Simulation summary

formula & space group & case & theory & remark & result \\
\hline
Zr6CoIn2 & No. 189 & - & DFT-r2SCAN & - & electronic density of states near the Fermi level (within about 0.4 eV) 1.070 states/eV per atom \\
Li3NbO4 & No. 13 & lead substitutional on lithium (Pb_Li) (site 2 of 3), on 1 of 12 sublattice sites & TM & - & net μ_spin per cell 1 Bohr magnetons; largest atomic spin magnetic moment 0.646 Bohr magnetons \\
Ca2RuCuZn6 & C2/m & - & DFT-r2SCAN & - & average volume per atom 19.6 Å3/atom \\
Cs2RbGaF6 & No. 225 & (110) surface, film 9.7 angstroms in thickness & DFT-r2SCAN & - & ionisation energy 7.39 eV \\
La6PS5 & C2/m & - & N12 & doubtful: it includes the strain energy of another functional's geometry & formation enthalpy -2.02 eV per atom \\
Ca3Pd2 & No. 127 & neutral calcium vacancy (V_Ca) (6-fold site), simulation box of 30 atoms & DFT-HSE06 & - & electronic density of states near the Fermi level (within about 0.4 eV) 0.402 states/eV per atom \\
CaAuCuGe2 & I-4m2 & (100) surface, 4.2 Å film & DFT (LDA) & - & E_vac − EF 3.70 eV \\
AuO & No. 14 & (110) surface, film 7.8 angstroms in thickness & WC & - & E_vac − EF 6.21 eV \\
GeSiC & No. 119 & (100) surface, film 6.6 angstroms in thickness & DFT-PBEsol & - & electronic density of states near the Fermi level (within about 0.2 eV) 0.212 states/eV per atom \\
cubic perovskite SrFeO3 & Pm-3m & - & PBEsol+DMFT & - & largest long-lived d-shell local moment in the paramagnetic state 3.702 Bohr magnetons; largest instantaneous d-electron local moment 3.869 Bohr magnetons \\
CdSnO3 & No. 62 & (100) surface, film 8.4 angstroms in thickness & HSEsol & doubtful: it includes the strain energy of another functional's geometry & surface energy σ 1.35 J/m2 \\
V8Mo & No. 139 & (100) surface, film 13.4 angstroms in thickness & DFT-r2SCAN & - & surface energy σ 2.71 J/m2 \\